Calculated properties

compound & system & method & remark & Ev vs. top-surface vacuum level [eV] & CBM energy referenced to the top-surface vacuum level [eV] \\
\hline
α-In2Se3-structured In2S3 single layer & relaxed from a polar start, fourfold metal below and sixfold above & LDA & not checked against measurements; another form is lower than the polar one & -7.170 & -6.032 \\